Task: estimate the HSEsol result for LaNa2SbTe2S2 [P2/m] (remark: doubtful: the cell and its end members may not have kept one structure).
Answer: formation energy referenced to the P2/m phases of Na2LaSbTe4 and Na2LaSbS4 21.64 meV per atom

Q: What does LDA give for a two-dimensional crystal of SnCl2 [C2/m] (N = 2 layers)?
A: The directional harmonic mean hole mass ⟨1/mh*⟩⁻¹ is 2.148 m₀.

Task: estimate the r²SCAN-L result for a neutral Zr vacancy in HfZr2Zn3 [P4/mmm] (24-atom cell).
Answer: electronic DOS in a window of about ±0.4 eV centered on the Fermi energy 0.732 states/eV per atom

Q: What does vdW-DF3-opt1 give for neutral In on the Se site (InSe) (next to 3 Bi and 3 In) in Bi2In2Se5 [P-3m1] (36-atom cell, chemical potentials of the pure elements)?
A: The formation enthalpy is 1.50 eV.

Task: estimate the WC result for Cd2SPo [I-42d].
Answer: enthalpy of formation -0.35 eV per atom

Task: estimate the AK13 result for VSc3O6 [R-3].
Answer: largest atomic spin magnetic moment 1.975 μB

Q: What does HISS give for the (11-20) surface of Sc2TeSe [R-3m] (13.8 Å film)?
A: The electronic DOS in a window of about ±0.2 eV centered on the Fermi energy is 0.364 states/eV per atom.

Q: What does HSE06+D3(BJ) give for Sb on the Si site (SbSi) in Si2SSe3 [Cm] (8.33% Sb-doped)?
A: The computed largest eigenvalue gap in the neighborhood of the Fermi level is 1.396 eV, the computed gap between the highest occupied and lowest unoccupied levels is 0.955 eV, the total spin moment per cell is 1 μB and the largest atomic spin magnetic moment is 0.204 μB.

Task: estimate the HSE06 result for BaSiTe3 (100) [P-1] (22.6 Å slab).
Answer: EA 3.27 eV

Task: estimate the r2SCAN result for neutral interstitial H (H_i) in GaTl2YI6 [R3] (30-atom cell, chemical potentials of the pure elements).
Answer: formation enthalpy 0.94 eV

Task: estimate the r2SCAN result for Cu2AuPt9 [P4/mmm].
Answer: cell parameter a 3.899 Å and c 11.74 Å

Task: estimate the r2SCAN result for a neutral Fe-site vacancy (VFe) (site 2 of 3) in Fe9ZrHf2 [R-3m] (36-atom simulation cell).
Answer: electronic DOS in a window of about ±0.4 eV centered on the Fermi energy 0.572 states/eV per atom, spin polarization near the Fermi level -21.20 %, total spin moment per cell 50.06 μB and largest atomic spin magnetic moment 2.459 μB

Task: estimate the PET-OMat-S (machine-learned potential) result for HfFe2F8 [I-42m].
Answer: volume per atom 12.2 Å^3/atom

Q: What does r²SCAN+rVV10 give for Te on the Br site (TeBr) in CoSrO2Br [Cmcm] (1 in every 6 substituted)?
A: The electronic DOS in a window of about ±0.4 eV centered on the Fermi energy is 0.124 states/eV per atom, the spin polarization near the Fermi level is -39.51 %, the total spin moment per cell is 11 μB and the largest atomic spin magnetic moment is 1.759 μB.

Task: estimate the PBEsol result for the (010) surface of InGaPAs [Pmm2] (10.2 Å film).
Answer: γ_surf 0.66 J/m2

Task: estimate the AK13 result for Lu3NbO7 [Cmcm] (remark: doubtful).
Answer: electron band mass 1.74 m₀